Simulation summary

At the optB88-vdW//rev-vdW-DF2 level, CCHCCHC(ads) → CHCCHC(ads) + C(ads) on Ru(10$\bar{1}$1) (remark: not checked against measurements) shows a ΔE$_{r}$ (each adsorbed species calculated separately) of -0.72 eV.
According to r2SCAN+rVV10//rev-vdW-DF2, decomposition of adsorbed Mo(CO)(NO) to adsorbed Mo(CO) and adsorbed NO on the Mo(111) surface (remark: this method puts whole depositions too far uphill) has a ΔE$_{r}$ (each adsorbed species calculated separately) of 0.27 eV.